{"formula": "Zr3O", "sg": "#182", "case": "zirconium-site rhenium, 1 of 18 replaced", "xc": "PET-OMat-S (machine-learned potential)", "ΔE_sub [eV]": 2.4}
{"formula": "trivanadium tetrasulfide", "sg": "#176", "case": "vanadium-site titanium, 1 of 12 replaced", "xc": "PET-OMat-S (machine-learned potential)", "ΔE_sub [eV]": -1.0}
{"formula": "Ga7P2As4Sb", "sg": "R3m", "case": "Si substituting for Ga (site 3 of 7), 1 in 21", "xc": "mBEEF", "remark": "doubtful: it includes the strain energy of another functional's geometry", "ΔE_sub [eV]": 1.3}
{"formula": "LaCuO3", "sg": "#167", "case": "lanthanum-site gadolinium, 1 of 8 replaced", "xc": "PET-OMat-S (machine-learned potential)", "ΔE_sub [eV]": 0.5}
{"formula": "Ta4TiC5", "sg": "#166", "case": "carbon-site phosphorus (site 2 of 3), 1 of 20 replaced", "xc": "r²SCAN", "ΔE_sub [eV]": 2.1}
{"formula": "La3BiO", "sg": "#166", "case": "oxygen-site sulfur, 1 of 9 replaced", "xc": "LDA", "remark": "doubtful: it includes the strain energy of another functional's geometry", "ΔE_sub [eV]": 2.8}
{"formula": "MgY2HfO6", "sg": "#146", "case": "oxygen-site phosphorus (site 1 of 2), 1 of 24 replaced", "xc": "rMS-RPBEl", "remark": "doubtful: it includes the strain energy of another functional's geometry", "ΔE_sub [eV]": 7.3}
{"formula": "L12 Pd3Sn", "sg": "Pm-3m", "case": "Mn substituting for Sn, 1 in 8", "xc": "r²SCAN", "ΔE_sub [eV]": 0.7}